B2GP-PLYP-D3(BJ)//ωB97X-D3(BJ) gives gaseous MoF (name: molybdenum monofluoride) (remark: not checked against measurements; a ground state's spin is unsure) an adiabatic EA of 0.79 eV and a vertical detachment energy of the anion of 0.81 eV.

CCSD(T)//ωB97X-D3(BJ) gives gaseous PMe2(SMe) (name: (methanethiolato)dimethylphosphine) (remark: not checked against measurements; the ion is at best metastable) an adiabatic EA of -0.49 eV and a vertical detachment energy of the anion of 0.95 eV.

B2GP-PLYP-D3(BJ)//ωB97X-D3(BJ) predicts that gaseous In(MeCp) (name: (methylcyclopentadienyl)indium) (remark: not checked against measurements; more diffuse functions might bind the anion more; the ion is at best metastable) has an adiabatic EA of -0.19 eV and a vertical detachment energy of the anion of 0.07 eV.

r2SCAN-D4//ωB97X-D3(BJ) gives gaseous CF2=CH (name: 2,2-difluorovinyl radical) (remark: this method's mean absolute error is over its lab check's limit) an adiabatic EA of 1.71 eV.

r2SCAN-D4//ωB97X-D3(BJ) predicts that gaseous SiH3(NSi2H6) (name: trisilylamine (TSA)) (remark: not checked against measurements; the ion is at best metastable) has an adiabatic EA of -0.47 eV and a vertical detachment energy of the anion of 1.21 eV.

CCSD(T)//ωB97X-D3(BJ) predicts that gaseous In(NMe3) (name: (trimethylamine)indium) (remark: not checked against measurements; more diffuse functions might bind the anion more; the ion is at best metastable; a dipole-bound anion wouldn't show in this basis) has an adiabatic EA of 0.07 eV.

PBE0-D3(BJ)//ωB97X-D3(BJ) gives gaseous HfCpMe3 (name: (cyclopentadienyl)trimethylhafnium) (remark: not checked against measurements; the ion is at best metastable) an adiabatic EA of -0.25 eV and a vertical detachment energy of the anion of 0.38 eV.

ωB97M-V//ωB97X-D3(BJ) predicts that gaseous BBr(SH) (name: bromo(sulfanyl)boron) (remark: not checked against measurements) has an adiabatic EA of 1.33 eV.

B2GP-PLYP-D3(BJ)//ωB97X-D3(BJ) gives gaseous IrCp(CO)(PMe3) (name: carbonyl(cyclopentadienyl)(trimethylphosphine)iridium) (remark: not checked against measurements; the ion is at best metastable; a dipole-bound anion wouldn't show in this basis) an adiabatic EA of -0.36 eV.

r2SCAN-D4//ωB97X-D3(BJ) gives gaseous ZnMe(SMe) (name: (methanethiolato)(methyl)zinc) (remark: not checked against measurements; the ion is at best metastable) an adiabatic EA of 0.08 eV and a vertical detachment energy of the anion of 1.04 eV.

B2GP-PLYP-D3(BJ)//ωB97X-D3(BJ) gives gaseous CoBr(CO)3 (name: bromotricarbonylcobalt) (remark: not checked against measurements; a ground state's spin is unsure; spin-contaminated) an adiabatic EA of 1.70 eV.

r2SCAN-D4//ωB97X-D3(BJ) gives gaseous HfCp2Me2 (name: bis(cyclopentadienyl)dimethylhafnium) (remark: not checked against measurements; more diffuse functions might bind the anion more; the ion is at best metastable) an adiabatic EA of 0.00 eV and a vertical detachment energy of the anion of 0.27 eV.